Simulation summary

Q: What does PBEsol + dilute-defect thermodynamics give for HfSi (hafnium monosilicide) (space group Pnma) (off-stoichiometric, +0.2 at.% Si) (remark: the same calculation in r2SCAN missed its lab check on diffusion in compounds; a lower path may exist)?
A: The effective diffusion activation energy along [100] at 300 °C, Hf vacancy mechanism, sum of formation and migration energies is 4.92 eV, the effective activation energy for diffusion along a via the Si antisite-vacancy pair at 300 °C (formation + migration) is 4.55 eV, the total effective activation energy along a for diffusion by vacancy pairs (divacancies) at 300 °C, formation plus migration is 6.17 eV and the apparent activation energy of a-axis diffusion by the Hf interstitial mechanism at 300 °C, including defect formation and migration is 10.99 eV.